Computed values

We ran transition-state theory on rev-vdW-DF2//r²SCAN+rVV10 on the reaction [C3H3N2]H* + HfCl4 → [C3H3N2]HfCl3* + HCl at a full inhibitor layer of imidazole (bound by imidazole + OH* → C3H3N2* + H2O; 3.3 per nm²) on non-crystalline HfO2 with 6.7 surface OH groups per square nanometer (1.19 nm² supercell, gas pressure 10 Pa) (remark: not checked against measurements; an unconfirmed saddle; one patch of a glass that a learned potential made; with estimated vibrations) and found that its log10 of the net rate per site in s⁻¹, ignoring competing reactions (150 °C) is -10.6, its log10 of the net rate per site in s⁻¹, ignoring competing reactions (250 °C) is -6.1 and its log10 of the net rate per site in s⁻¹, ignoring competing reactions (350 °C) is -3.0.
When the reaction CoCp(CO)2 → Co(C5H5)(CO)* + CO (CoCp(CO)2 = dicarbonyl(cyclopentadienyl)cobalt) at a full inhibitor layer of (dimethylamino)trimethylsilane (bound by SiMe3(NMe2) + H* → SiC3H9* + C2H7N; 2.8 per nm²), less one molecule per cell, on non-crystalline SiO2 with 4.1 surface OH groups per square nanometer (1.45 nm² supercell, gas pressure 10 Pa) is calculated with transition-state theory on r²SCAN+rVV10 (remark: not checked against measurements; no saddle was found; one patch of a glass that a learned potential made; the products lie above the transition state; the slab has a lower form; with estimated vibrations), the log10 of the net rate per site in s⁻¹, ignoring competing reactions (150 °C) is -18.5, the log10 of the net rate per site in s⁻¹, ignoring competing reactions (250 °C) is -14.9 and the log10 of the net rate per site in s⁻¹, ignoring competing reactions (350 °C) is -12.5.
We ran transition-state theory on rev-vdW-DF2//r²SCAN+rVV10 on the reaction Hf(OtBu)4 → C16H35HfO4* + H* (by C-H scission; Hf(OtBu)4 = tetrakis(tert-butoxo)hafnium) at a full inhibitor layer of butanethiol (bound by BuSH → C4H9S* + ½ H2; 6.1 per nm²) on bare W(110) (1.48 nm² cell, gas at 10 Pa) (remark: not checked against measurements; from a constrained structure, not a true saddle; the final products' energy is unknown; with estimated vibrations) and found that its log10 of the net rate per site in s⁻¹, ignoring competing reactions (150 °C) is -80.6, its log10 of the net rate per site in s⁻¹, ignoring competing reactions (250 °C) is -66.6 and its log10 of the net rate per site in s⁻¹, ignoring competing reactions (350 °C) is -57.0.
We ran transition-state theory on optB88-vdW//r²SCAN+rVV10 on the reaction [C6H6N]* + Ru(acac)2(CO)2 → acac* + [C6H6N]Ru(acac)(CO)2 (Ru(acac)2(CO)2 = bis(acetylacetonato)dicarbonylruthenium) at a full inhibitor layer of aniline (bound by aniline → C6H6N* + ½ H2; 5.4 per nm²), less one molecule per cell, on bare Cu(111) surface (1.48 nm² supercell, gas pressure 10 Pa) (remark: not checked against measurements; a surface atom is drawn up, over an unknown barrier; an inhibitor lifts off the surface, over an unknown barrier; from a constrained structure, not a true saddle; the final products' energy is unknown; with estimated vibrations) and found that its log10 of the net rate per site in s⁻¹, ignoring competing reactions (150 °C) is -26.4, its log10 of the net rate per site in s⁻¹, ignoring competing reactions (250 °C) is -21.7 and its log10 of the net rate per site in s⁻¹, ignoring competing reactions (350 °C) is -18.5.
We ran transition-state theory on r²SCAN+rVV10 on the reaction CCTBA → C12H9Co2O6* + H* (by C-H scission; CCTBA = dicobalt hexacarbonyl tert-butylacetylene) at a full inhibitor layer of aniline (bound by aniline → C6H6N* + ½ H2; 1.9 per nm²) on bare Ru(0001) surface (1.57 nm² supercell, gas pressure 10 Pa) (remark: not checked against measurements; from a constrained structure, not a true saddle; other bonds change too; the inhibitors move aside, over an unknown barrier; the top may be a constrained point on the way into the layer; with estimated vibrations) and found that its log10 of the net rate per site in s⁻¹, ignoring competing reactions (150 °C) is 4.1, its log10 of the net rate per site in s⁻¹, ignoring competing reactions (250 °C) is 4.0 and its log10 of the net rate per site in s⁻¹, ignoring competing reactions (350 °C) is 3.3.
When the reaction [C4H9S]* + Ru(tmm)(CO)3 → [C4H9S]Ru(tmm)(CO)2* + CO (Ru(tmm)(CO)3 = tricarbonyl(trimethylenemethane)ruthenium) at a full inhibitor layer of butanethiol (bound by BuSH → C4H9S* + ½ H2; 5.0 per nm²) on Mo(110), with half a layer of O in threefold hollows (2×1) (1.82 nm² cell, gas at 10 Pa) is calculated with transition-state theory on rev-vdW-DF2//r²SCAN+rVV10 (remark: not checked against measurements; from a constrained structure, not a true saddle; the final products' energy is unknown; with estimated vibrations), the log10 of the net rate per site in s⁻¹, ignoring competing reactions (150 °C) is -37.0, the log10 of the net rate per site in s⁻¹, ignoring competing reactions (250 °C) is -30.2 and the log10 of the net rate per site in s⁻¹, ignoring competing reactions (350 °C) is -25.5.
When the reaction [C6H6N]* + ZrCl4 → Cl* + [C6H6N]ZrCl3 at a full inhibitor layer of aniline (bound by aniline → C6H6N* + ½ H2; 4.5 per nm²) on clean TiN(100) surface (1.78 nm² supercell, gas pressure 10 Pa) is calculated with transition-state theory on r²SCAN+rVV10 (remark: not checked against measurements; from a constrained structure, not a true saddle; in the adsorbed product the ligand only bridges to the surface; the constraint may raise the top; with estimated vibrations), the log10 of the net rate per site in s⁻¹, ignoring competing reactions (150 °C) is -13.4, the log10 of the net rate per site in s⁻¹, ignoring competing reactions (250 °C) is -11.1 and the log10 of the net rate per site in s⁻¹, ignoring competing reactions (350 °C) is -9.5.
When the reaction C4H10O3P* + H* → C4H10 + HO3P* at a full inhibitor layer of butylphosphonic acid (bound by BuPO3H2 + OH* → PC4H10O3* + H2O; 1.4 per nm²) on amorphous WO3 with 4.1 OH per nm² (a model of tungsten's native oxide) (1.46 nm² cell) is calculated with transition-state theory on ωB97M-V//r²SCAN+rVV10 (remark: r2SCAN+rVV10 missed its lab check on layers' densities and losses; a lower path may exist; one patch of a glass that a learned potential made; other bonds change too; with estimated vibrations), the log10 of the net rate per site in s⁻¹, ignoring competing reactions (150 °C) is -20.5, the log10 of the net rate per site in s⁻¹, ignoring competing reactions (250 °C) is -14.1, the log10 of the net rate per site in s⁻¹, ignoring competing reactions (350 °C) is -9.7 and the log10 of the net rate per site in s⁻¹, ignoring competing reactions (450 °C) is -6.6.
We ran transition-state theory on optB88-vdW//r²SCAN+rVV10 on the reaction MoO2Cl2 → MoO2Cl* + Cl* at a full inhibitor layer of bis(dimethylamino)dimethylsilane (bound by SiMe2(NMe2)2 → SiC4H12N* + C2H6N*; 1.3 per nm²) on bare TaN(100) (cubic, distorted) (1.54 nm² supercell, gas pressure 10 Pa) (remark: not checked against measurements; from a constrained structure, not a true saddle; its electronic state is in doubt; the ideal slab's distortion is peculiar to this cell; with estimated vibrations) and found that its log10 of the net rate per site in s⁻¹, ignoring competing reactions (250 °C) is 4.2, its log10 of the net rate per site in s⁻¹, ignoring competing reactions (400 °C) is 4.2 and its log10 of the net rate per site in s⁻¹, ignoring competing reactions (550 °C) is 4.1.
When the reaction Ru(dmbd)(CO)3 → Ru(dmbd)(CO)2* + CO (Ru(dmbd)(CO)3 = tricarbonyl(2,3-dimethylbutadiene)ruthenium) on bare a-Al2O3 (1.11 nm² supercell, gas pressure 10 Pa) is calculated with transition-state theory on ωB97M-V//r²SCAN+rVV10 (remark: r2SCAN+rVV10 missed its lab check on sticking probabilities; one patch of a glass that a learned potential made), the log10 of the net rate per site in s⁻¹, ignoring competing reactions (150 °C) is -6.5, the log10 of the net rate per site in s⁻¹, ignoring competing reactions (250 °C) is -5.6, the log10 of the net rate per site in s⁻¹, ignoring competing reactions (350 °C) is -5.0 and the log10 of the net rate per site in s⁻¹, ignoring competing reactions (450 °C) is -4.5.